With rev-vdW-DF2, we obtain for cyclo[C(C)CHCHC(CC)CHCH]_ads → cyclo[C(C)CCHC(CC)CHCH]_ads + H_ads at the ruthenium (0001) surface a carbon-hydrogen distance in the activated complex (bond being broken) of 1.66 Å, an imaginary frequency of the transition state (magnitude, rigid slab) of 861 cm⁻¹, a Q$_{ads}$^TS (Bader, net) of -1.57 e and a ZPE difference between transition state and initial state of -0.20 eV.
With rev-vdW-DF2, we obtain for the dissociation of adsorbed CHCHCHCHCHC into adsorbed CHCHCCHCHC and H on Ni(111) a carbon-hydrogen distance in the activated complex (bond being broken) of 1.60 Å, an imaginary frequency of the transition state (magnitude, rigid slab) of 898 cm⁻¹, a Q$_{ads}$^TS (Bader, net) of -1.08 e and a ZPE difference between transition state and initial state of -0.18 eV.